F-terminated m-HfO2(-111) (18.3 F nm⁻²), reaction Hf* + 4 F* + 3 Hacac(g) → Hf vacancy + HfF(acac)3(g) + 3 HF(g) at a top Hf atom (originally bonded to already come out onto the surface, 6.3 Å from its site, and has 6 F), rebuilt surface, 1.31 nm² simulation cell
functional: RPBE//r2SCAN+rVV10
remark: r2SCAN+rVV10 missed its lab check on which materials etch; the surface has many rebuilt forms, and lower ones may exist; the surface is metastable, as it has a lower form
overall reaction energy per atom removed: 2.02 eV